Computed values

## TlBr2I [C2/m]
TASK results
hole effective mass (harmonic mean over directions): 1.270 m₀

## PbSb2O6-type calcium metaantimonate [#162], ε_biax = -1.5% in the (0001) plane
mBJ results
remark: doubtful
hole effective mass (harmonic mean over directions): 4.517 m₀

## Zn2AlGaP2O2 [#7]
AK13 results
hole effective mass (harmonic mean over directions): 1.172 m₀

## In2MnZnF6 [#225]
r²SCAN+rVV10 results
remark: doubtful
hole effective mass (harmonic mean over directions): 1.977 m₀

## AuBiO2 [#12]
r²SCAN+D4 results
remark: doubtful
hole effective mass (harmonic mean over directions): 1.481 m₀

## MgHgBe2Te4 [#156]
rMGGAC results
hole effective mass (harmonic mean over directions): 0.385 m₀

## RbLaSeTe [#160]
PBEsol results
hole effective mass (harmonic mean over directions): 0.541 m₀
Hill-averaged shear modulus GH: 17.24 GPa
polycrystalline Young's modulus (Hill): 43.53 GPa
C11: 57.65 GPa
C12: 17.72 GPa

## HfVBr6 [#162]
HSE06+D3(BJ) results
remark: doubtful
hole effective mass (harmonic mean over directions): 2.842 m₀